Calculated properties

gas-phase reaction Ru(OH)Cl3 + H2O → Ru(OH)2Cl2 + HCl / ωB97X-D3(BJ) / length of the reacting Ru–Cl bond in the first reactant: 2.21 Å / first-reactant Mayer bond order for the Ru–Cl bond that undergoes reaction: 1.06 / Hirshfeld charge of Ru in the first reactant: 0.58 e / H–O bond length (reacting bond, second reactant): 0.96 Å / Mayer bond index for the H-O bond that reacts in the second reactant: 1.00
gas-phase reaction RuClF(CO)3 + HF → RuF2(CO)3 + HCl / ωB97X-D3(BJ) / length of the reacting Ru–Cl bond in the first reactant: 2.30 Å / first-reactant Mayer bond order for the Ru–Cl bond that undergoes reaction: 0.96 / Hirshfeld charge of Ru in the first reactant: 0.45 e / H–F bond length (reacting bond, second reactant): 0.93 Å / Mayer bond index for the H-F bond that reacts in the second reactant: 0.97